Calculated properties

| Compound | Space group | Theory | Density of states within about 0.2 eV of the Fermi level [states/eV per atom] |
|---|---|---|---|
| Ti2V3Mn | R-3m | HSE06 | 0.824 |
| orthorhombic Lu2Pd2Ge | Immm | LDA | 0.612 |
| tetragonal Ti3Ni2Ga | P4/mmm | vdW-DF-cx | 1.081 |
| rhombohedral Y4PdZn2Al | R-3m | rVV10 | 0.668 |